formula, case, method, remark, result
amorphous InGaZnO4 of low density (5.24 g/cm³), "Zn atom (neighbours O at 1.89, 1.95, 1.97 and 2.03 Å; nearest metal Ga at 2.88 Å; 3.46 Å from the defect) at an O vacancy (charge +2; the missing O was bonded to 2 Ga and 1 Zn; nearest metals Ga at 2.2 Å, Zn at 2.3 Å, Ga at 2.6 Å, Zn at 3.0 Å and Ga at 3.3 Å)", r2SCAN, such values missed their lab check; a learned potential made the glass; the structure isn't a minimum in HSE06; includes a lasting rearrangement of the glass, quadrupole coupling C_Q of ⁶⁷Zn 20.4 MHz; field-gradient asymmetry η 0.78
non-crystalline In–Ga–Zn oxide with [In]:[Ga]:[Zn] = 2:1:3, "Zn atom (bonded to 5 O; 3.56 Å from the defect) at an O vacancy holding one H (charge +1; as H on metal; the missing O was bonded to 2 In and 2 Zn; nearest metals In at 1.9 Å, Zn at 1.9 Å, In at 2.4 Å, Zn at 2.4 Å and Zn at 3.7 Å)", LAK on r2SCAN geometries, such values missed their lab check; a learned potential made the glass, quadrupole coupling C_Q of ⁶⁷Zn 14.6 MHz
Ga-Zn-O in the amorphous phase (Ga:Zn at. ratio 1:5), "Zn atom (bonded to 4 O; 3.28 Å from the defect) at an O vacancy (charge 0; the missing O was bonded to 2 Ga and 1 Zn; nearest metals Ga at 1.4 Å, Ga at 1.6 Å, Zn at 1.7 Å, Zn at 3.3 Å and Zn at 3.4 Å)", LAK on r2SCAN geometries, such values missed their lab check; a learned potential made the glass, quadrupole coupling C_Q of ⁶⁷Zn 23.0 MHz
In-Zn-O in the amorphous phase (In:Zn at. ratio 1:2), "Zn atom (bonded to 4 O at 1.97 to 2.05 Å), defect-free, quenched sample 1", LAK on r2SCAN geometries, such values missed their lab check; a learned potential made the glass, quadrupole coupling C_Q of ⁶⁷Zn 17.2 MHz
non-crystalline In–Ga–Zn oxide with [In]:[Ga]:[Zn] = 1:1:2, "Zn atom (bonded to 4 O at 1.94 to 2.02 Å) (the higher in coupling of 2 such), defect-free, quenched sample 1", r2SCAN, such values missed their lab check; a learned potential made the glass, quadrupole coupling C_Q of ⁶⁷Zn 22.1 MHz; field-gradient asymmetry η 0.66
non-crystalline In–Ga–Zn oxide with [In]:[Ga]:[Zn] = 1:2:1, "Zn atom (bonded to 5 O; 3.66 Å from the defect) at an O vacancy holding one H (charge -1; as H on metal; the missing O was bonded to 2 In and 1 Ga; nearest metals Ga at 1.6 Å, In at 1.9 Å, In at 2.3 Å, In at 3.2 Å and Zn at 3.3 Å)", HSE06 on r2SCAN geometries, "such values missed their lab check; a learned potential made the glass; metals trap two of the electrons, and in HSE06 such forms are almost never as stable as charge +1", quadrupole coupling C_Q of ⁶⁷Zn -27.2 MHz
amorphous Ga-Zn oxide (Ga:Zn = 1:2), "Zn atom (bonded to 4 O at 1.93 to 2.01 Å), defect-free, quenched sample 1", LAK on r2SCAN geometries, such values missed their lab check; a learned potential made the glass, quadrupole coupling C_Q of ⁶⁷Zn 25.3 MHz
In-Zn-O in the amorphous phase (In:Zn at. ratio 1:1), "Zn atom (bonded to 4 O; 3.43 Å from the defect) at an O vacancy (charge 0; the missing O was bonded to 3 In and 1 Zn; nearest metals Zn at 1.8 Å, In at 2.0 Å, In at 2.5 Å, In at 2.7 Å and Zn at 2.8 Å)", HSE06 on r2SCAN geometries, such values missed their lab check; a learned potential made the glass, quadrupole coupling C_Q of ⁶⁷Zn -28.9 MHz
In-Zn-O in the amorphous phase (In:Zn at. ratio 1:3), "Zn atom (bonded to 4 O at 1.89 to 2.04 Å), defect-free, quenched sample 2", r2SCAN with semicore states, such values missed their lab check; a learned potential made the glass, quadrupole coupling C_Q of ⁶⁷Zn -23.2 MHz
amorphous In-Ga-Zn oxide (In:Ga:Zn = 5:1:3), "Zn atom (bonded to 4 O at 1.93 to 2.09 Å), defect-free, quenched sample 2", LAK on r2SCAN geometries, such values missed their lab check; a learned potential made the glass, quadrupole coupling C_Q of ⁶⁷Zn 24.2 MHz
non-crystalline In–Ga–Zn oxide with [In]:[Ga]:[Zn] = 2:1:2, "Zn atom (bonded to 4 O; 2.59 Å from the defect) at interstitial H (charge -1; as a hydroxyl; nearest metals Zn at 2.6 Å, In at 2.7 Å, In at 2.7 Å, Zn at 2.9 Å and In at 2.9 Å)", r2SCAN, "such values missed their lab check; a learned potential made the glass; it may ionize in a larger cell; metals trap two of the electrons, and in HSE06 such forms are almost never as stable as charge +1", quadrupole coupling C_Q of ⁶⁷Zn 31.3 MHz; field-gradient asymmetry η 0.10
non-crystalline In–Ga–Zn oxide with [In]:[Ga]:[Zn] = 1:1:4, "Zn atom (bonded to 4 O; 3.97 Å from the defect) at an O vacancy holding one H (charge -1; as H on metal; the missing O was bonded to 1 In, 1 Ga and 2 Zn; nearest metals Zn at 1.6 Å, In at 1.6 Å, Zn at 2.1 Å, Zn at 2.4 Å and Ga at 2.9 Å)", LAK on r2SCAN geometries, "such values missed their lab check; a learned potential made the glass; it may ionize in a larger cell; metals trap two of the electrons, and in HSE06 such forms are almost never as stable as charge +1; the sign means little, as η is near 1", quadrupole coupling C_Q of ⁶⁷Zn 30.9 MHz